With r2SCAN meta-GGA, we obtain for Mn2S3 (manganese(III) sulfide) [R-3, no. 148] a log moment slope with log volume of 0.32 and a hydrostatic bulk modulus of 48.2 GPa.
Calculations on ordered Ta0.5Nb0.5Co [P2_1/m, no. 11] with r2SCAN meta-GGA yield a log moment slope with log volume of 4.36 and a hydrostatic bulk modulus of 203 GPa.
With r2SCAN meta-GGA, we obtain for LaYGa [Pnma] a log moment slope with log volume of 0.86 and a hydrostatic bulk modulus of 50.5 GPa.
With r2SCAN meta-GGA, we obtain for manganese cobalt carbide (MnCo3C) [Pm-3m, no. 221] a log moment slope with log volume of 0.60 and a hydrostatic bulk modulus of 211 GPa.
Calculations on hafnium iron phosphide (Hf2FeP) [P2_1/m, no. 11] with r2SCAN meta-GGA yield a log moment slope with log volume of 1.90 and a hydrostatic bulk modulus of 155 GPa.
Calculations on magnesium ruthenium oxide (MgRuO4) [Pnc2, no. 30] with r2SCAN meta-GGA yield a log moment slope with log volume of 0.76 and a hydrostatic bulk modulus of 156 GPa.
With r²SCAN+U, we obtain for potassium iron fluoride (K3Fe5F15) [Pbam, no. 55] a log moment slope with log volume of 0.05 and a hydrostatic bulk modulus of 69.2 GPa.
Calculations on Sr3Ge2 [P4/mbm] with r2SCAN meta-GGA yield a log moment slope with log volume of 2.60 and a hydrostatic bulk modulus of 32.4 GPa.
With r2SCAN meta-GGA, we obtain for La4RuSi [C2/c] a log moment slope with log volume of 5.73 and a hydrostatic bulk modulus of 34.1 GPa.
With r2SCAN meta-GGA, we obtain for yttrium manganese cobalt germanide (YMnCoGe2) [I-4m2, no. 119] a log moment slope with log volume of 1.47 and a hydrostatic bulk modulus of 99.6 GPa.
Calculations on Ba2Sr9Ca [P4/mmm] with r2SCAN meta-GGA yield a log moment slope with log volume of -0.87 and a hydrostatic bulk modulus of 11.2 GPa.
With r2SCAN meta-GGA, we obtain for Co4ZnGa5 intermetallic [P4/mmm, no. 123] a log moment slope with log volume of 1.64 and a hydrostatic bulk modulus of 146 GPa.
With r2SCAN meta-GGA, we obtain for Cr3Rh7 intermetallic [C2/m, no. 12] a log moment slope with log volume of 1.55 and a hydrostatic bulk modulus of 222 GPa.
Calculations on NbCo6Al5 intermetallic [Cmmm, no. 65] with r2SCAN meta-GGA yield a log moment slope with log volume of 2.30 and a hydrostatic bulk modulus of 178 GPa.
Calculations on yttrium scandium antimonide (YScSb) [P4/nmm, no. 129] with r2SCAN meta-GGA yield a log moment slope with log volume of 2.10 and a hydrostatic bulk modulus of 73.1 GPa.
With r2SCAN meta-GGA, we obtain for MgCu2-type ThRu2 a log moment slope with log volume of 9.19 and a hydrostatic bulk modulus of 177 GPa.
With r2SCAN meta-GGA, we obtain for LaYRu4 intermetallic [R3m, no. 160] a log moment slope with log volume of 6.93 and a hydrostatic bulk modulus of 145 GPa.
With r2SCAN meta-GGA, we obtain for vanadium manganese silicide (V2Mn3Si) [Cmmm, no. 65] a log moment slope with log volume of 1.31 and a hydrostatic bulk modulus of 105 GPa.
With r2SCAN meta-GGA, we obtain for Ca6IrZn intermetallic [Amm2, no. 38] a log moment slope with log volume of -1.69 and a hydrostatic bulk modulus of 25.6 GPa.
Calculations on CrMn3Co4 intermetallic [I4/mmm, no. 139] with r2SCAN meta-GGA yield a log moment slope with log volume of 0.78 and a hydrostatic bulk modulus of 160 GPa.
Calculations on MgTi3Ni4 [R-3m] with r2SCAN meta-GGA yield a log moment slope with log volume of 13.9 and a hydrostatic bulk modulus of 142 GPa.
With r²SCAN+rVV10, we obtain for AgMnP2Se6 [C2, no. 5] a log moment slope with log volume of 0.27 and a hydrostatic bulk modulus of 25.6 GPa.
Calculations on YCoSn [P-62m] with r2SCAN meta-GGA yield a log moment slope with log volume of 1.19 and a hydrostatic bulk modulus of 88.7 GPa.
With r2SCAN meta-GGA, we obtain for Hf6FeGa2 intermetallic [P-62m, no. 189] a log moment slope with log volume of 5.33 and a hydrostatic bulk modulus of 118 GPa.